Simulation summary

Compound	Symmetry	Theory	Remark	Result
PbSr3F8	Cmmm	PBE	doubtful	hole mass (harmonic mean over directions) 4.739 m_e
ZrBa2GeO6	Amm2	r²SCAN+rVV10	-	calculated smallest direct gap 3.324 eV